DFT results

r²SCAN+rVV10 predicts that an isolated Pb adatom on Au(100) has a shortest interatomic distance to Au at the top of the lowest hopping barrier of 2.68 Å, an elevation above the unadsorbed surface's outermost atom at the activated state of the easiest hop of 2.10 Å, a Bader charge at the saddle point of the lowest-barrier hop of 0.70 e and a magnitude of the adatom's Hirshfeld spin moment at the transition state of the lowest-barrier hop of 0.00 Bohr magnetons.